Computed values

bare W(110), benzaldehyde adsorbed, 1.13 nm² cell; RPBE//r2SCAN+rVV10 (remark: not checked against measurements); molecular adsorption energy (negative if bound): -2.15 eV
OH-terminated amorphous SiO2 (4.1 OH nm⁻²), (cyclopentadienyl)tris(dimethylamido)hafnium adsorbed on a full inhibitor layer of butyltrihydroxysilane (bound by Si(nBu)(OH)3 + H* → SiC4H11O2* + H2O; 2.8 per nm²), 1.45 nm² supercell; optB88-vdW//r2SCAN+rVV10 (remark: not checked against measurements; one patch of a glass that a learned potential made; the slab has a lower form); molecular adsorption energy (negative if bound): -1.33 eV
bare TiN(100) slab, RuO4 adsorbed on a full inhibitor layer of pyridine (bound by pyridine → C5H4N* + ½ H2; 4.5 per nm²), less one molecule per cell,, 1.78 nm² supercell; r2SCAN+rVV10 (remark: not checked against measurements; its electronic state is in doubt); molecular adsorption energy (negative if bound): -5.69 eV
non-crystalline Si3N4 with 4.3 surface NH2 and 4.3 surface NH per square nanometer, (cyclopentadienyl)trimethoxohafnium adsorbed on a full inhibitor layer of acetylacetone (enol) (bound by Hacac + NH2* → C5H7O2* + NH3; 3.4 per nm²), less one molecule per cell,, 1.16 nm² supercell; rev-vdW-DF2//r2SCAN+rVV10 (remark: not checked against measurements; one patch of a glass that a learned potential made; the slab has a lower form); molecular adsorption energy (negative if bound): -0.68 eV
OH-terminated amorphous Al2O3 (7.2 OH nm⁻²), H2 adsorbed on a full inhibitor layer of aniline (bound by aniline + OH* → C6H6N* + H2O; 4.5 per nm²), 1.11 nm² supercell; optB88-vdW//r2SCAN+rVV10 (remark: r2SCAN+rVV10 missed its lab check on layers' densities and losses; one patch of a glass that a learned potential made; the slab has a lower form); molecular adsorption energy (negative if bound): -0.10 eV
OH-terminated amorphous TiO2 (4.1 OH nm⁻²), MoCl5 adsorbed on a full inhibitor layer of ethanol (bound by EtOH + OH* → C2H5O* + H2O; 4.1 per nm²), less one molecule per cell,, 1.46 nm² supercell; HSE06-D3(BJ)//r2SCAN+rVV10 (remark: not checked against measurements; one patch of a glass that a learned potential made); molecular adsorption energy (negative if bound): -1.57 eV
clean Ru(0001) surface, dichlorobis(cyclopentadienyl)hafnium adsorbed on a full inhibitor layer of acetic acid (bound by AcOH → C2H3O2* + ½ H2; 7.6 per nm²), 1.57 nm² supercell; rev-vdW-DF2//r2SCAN+rVV10 (remark: not checked against measurements); molecular adsorption energy (negative if bound): -0.39 eV
OH-terminated amorphous HfO2 (6.7 OH nm⁻²), trichloro(cyclopentadienyl)hafnium adsorbed on a full inhibitor layer of bis(dimethylamino)dimethylsilane (bound by SiMe2(NMe2)2 + H* → SiC4H12N* + C2H7N; 1.7 per nm²), less one molecule per cell,, 1.19 nm² supercell; ωB97M-V//r2SCAN+rVV10 (remark: not checked against measurements; includes a rearrangement of the surface; one patch of a glass that a learned potential made); molecular adsorption energy (negative if bound): -1.43 eV